DFT results

Q: What does PBEsol (partly with r2SCAN force constants) + T-matrix and Boltzmann transport give for La_C in 4H-carborundum (4H, C(h) site, q = +3, La off-site after relaxation, no phonon-carrier scattering, n_def = 1e20 cm⁻³) (remark: the same calculation in r2SCAN missed its lab check on dopants that give free carriers; the defect's scattering is probably a little low; from a small supercell, whose images affect the defect strongly)?
A: The 300 K lattice thermal conductivity k⊥c is 94.3 W/mK and the phonon thermal conductivity parallel to the c-axis at room temperature is 85.0 W/mK.

Task: estimate the r2SCAN + T-matrix and Boltzmann transport result for Na_Al in B3 aluminium antimonide (N_defect = 1e20 cm^-3, charge state -2, free-carrier scattering omitted) (remark: this method missed its lab check on dopants that give free carriers).
Answer: κ_lat at room temperature with the defects modeled as pure mass disorder 62.1 W/mK